Simulation summary

| formula | space group | case | theory | cell volume per atom [A^3/atom] |
|---|---|---|---|---|
| CuCrNbO₄ | C222₁ | - | PBE+U | 16.0 |
| CuAu-ordered Ga₀.₅Al₀.₅N | - | +1.5% [001] uniaxial strain | PBE | 11.3 |
| ordered MoSe₁.₂₅S₀.₇₅ | Cm | - | GFN1-xTB (tight binding) | 19.2 |
| Ga2AlP3 | Imm2 | - | PET-OMat-S (machine-learned potential) | 20.9 |
| BeZnTe₂ | P-4m2 | - | PBEsol | 24.9 |
| Mg₁₄InSb | P-6m2 | - | PBE | 23.0 |
| Ca₂PbHf₃O₉ | P4/mmm | - | MACE-MPA-0 (machine-learned potential) | 14.0 |
| TaSi5C6 | P3m1 | - | MACE-MPA-0 (machine-learned potential) | 11.2 |
| CoNi2Cu | C2/m | - | PBEsol | 10.6 |
| MgReN₂ | P6₃/mmc | - | PBEsol | 9.7 |
| FeCo₃ | Cmmm | biaxial ε∥ = +1.2%, (001) plane | LDA | 10.1 |
| ordered Hf₀.₅Zr₀.₅TiNbN₃ | P3m1 | - | PBEsol | 10.5 |